{"compound": "NaWO3", "space_group": "Im-3", "method": "r²SCAN", "theoretical density [g/cc]": 7.37, "energy relative to competing phases [meV per atom]": -2, "E_coh [eV/atom]": 5.81, "DOS at the Fermi level [per eV per atom]": 0.21}
{"compound": "LiTi3N4", "space_group": "I4/mmm, tetragonal", "method": "r²SCAN", "theoretical density [g/cc]": 4.69, "energy relative to competing phases [meV per atom]": 24, "E_coh [eV/atom]": 6.06, "DOS at the Fermi level [per eV per atom]": 0.17}
{"compound": "pyrite-type MgSe2", "space_group": "Pa-3", "method": "r²SCAN+rVV10", "theoretical density [g/cc]": 4.53, "energy relative to competing phases [meV per atom]": -22, "E_coh [eV/atom]": 3.41}
{"compound": "tricalcium uranate", "space_group": "P2_1/c, monoclinic", "method": "r²SCAN", "theoretical density [g/cc]": 5.34, "energy relative to competing phases [meV per atom]": 25, "E_coh [eV/atom]": 6.27}
{"compound": "KLi2LaF6", "space_group": "P4/mmm, tetragonal", "method": "r²SCAN", "theoretical density [g/cc]": 4.36, "energy relative to competing phases [meV per atom]": 39, "E_coh [eV/atom]": 4.97}
{"compound": "HfTaPb5Te", "space_group": "P4/nmm, tetragonal", "method": "r²SCAN+rVV10", "theoretical density [g/cc]": 11.40, "energy relative to competing phases [meV per atom]": 127, "E_coh [eV/atom]": 4.21, "DOS at the Fermi level [per eV per atom]": 0.51}
{"compound": "BaPt2P2", "space_group": "P4/mmm, tetragonal", "method": "r²SCAN+rVV10", "theoretical density [g/cc]": 9.67, "energy relative to competing phases [meV per atom]": 176, "E_coh [eV/atom]": 5.17, "DOS at the Fermi level [per eV per atom]": 0.65}
{"compound": "CaZn(SeO3)2", "space_group": "P2_1/c, monoclinic", "method": "r²SCAN", "theoretical density [g/cc]": 4.66, "energy relative to competing phases [meV per atom]": 51, "E_coh [eV/atom]": 4.14}
{"compound": "NbO2I", "space_group": "Ama2, orthorhombic", "method": "r²SCAN+rVV10", "theoretical density [g/cc]": 5.42, "energy relative to competing phases [meV per atom]": -20, "E_coh [eV/atom]": 5.71}
{"compound": "trimagnesium diantimonide", "space_group": "P-3m1, trigonal", "method": "r²SCAN+rVV10", "theoretical density [g/cc]": 4.05, "energy relative to competing phases [meV per atom]": 7, "E_coh [eV/atom]": 2.69, "experiment": "density = 3.99 g/cm³"}
{"compound": "MgPdF4", "space_group": "I-4, tetragonal", "method": "r²SCAN", "theoretical density [g/cc]": 4.23, "energy relative to competing phases [meV per atom]": 168, "E_coh [eV/atom]": 4.01}
{"compound": "fergusonite lanthanum orthoniobate", "space_group": "C2/c, monoclinic", "method": "r²SCAN", "theoretical density [g/cc]": 5.85, "E_coh [eV/atom]": 7.05, "experiment": "density = 5.906 g/cm³ (monoclinic, powder, X-ray density, XRD unit cell)"}
{"compound": "dilithium imide", "space_group": "Pmmn, orthorhombic", "method": "r²SCAN+D3", "theoretical density [g/cc]": 1.53, "experiment": "Li2NH (phase not stated): density = 1.48 g/cm³"}
{"compound": "indium monochloride", "space_group": "Fm-3m, cubic", "method": "r²SCAN+rVV10", "theoretical density [g/cc]": 3.96, "energy relative to competing phases [meV per atom]": 96, "E_coh [eV/atom]": 2.89, "experiment": "InCl (P213): density = 4.2 g/cm³, cohesive energy = 2.95 eV per atom"}
{"compound": "Pb4Bi", "space_group": "R-3m, rhombohedral", "method": "r²SCAN+rVV10", "theoretical density [g/cc]": 11.27, "energy relative to competing phases [meV per atom]": 40, "E_coh [eV/atom]": 2.95, "DOS at the Fermi level [per eV per atom]": 0.51}
{"compound": "Li2ZnGa", "space_group": "F-43m", "method": "r²SCAN", "theoretical density [g/cc]": 4.35, "energy relative to competing phases [meV per atom]": -7, "E_coh [eV/atom]": 2.20, "DOS at the Fermi level [per eV per atom]": 0.22}